Computed values

Sr3Nb on amorphous ZrO2 was studied in r²SCAN (remark: a learned potential made the glass), where its vacuum WF of the gate electrode with the dielectric removed equals 2.74 eV.

NiSi₂(110) (Fm3̄m) grown on RbI(110) (Fm3̄m), coincidence cell 3 was studied in r²SCAN+rVV10, where its shortest nearest-neighbour distance across the interface equals 2.89 Å and its dipole-induced potential shift at the interface equals 1.43 eV.